Crystal & Case & Method & Remark & ΔE$_{mix}$ vs. isostructural 2D SbNbS$_4$ and 2D SbTaS$_4$ [meV per atom] \\
\hline
Sb$_2$TaNbS$_8$ & 2D form & PET-MAD-S 1.6 (machine-learned potential) & doubtful: the cell and its end members may not have kept one structure & -0.762 \\